[HSE06] B substituting for Si at the Σ3 (111)[1-10] symmetric tilt grain boundary in diamond-cubic Si, charge state 0, one solute atom per 1.16 nm² (remark: not checked against measurements; a carrier is delocalized, so it depends on the cell's size): segregation energy from a substitutional site in bulk Si (negative if bound) (most stable site) = -0.01 eV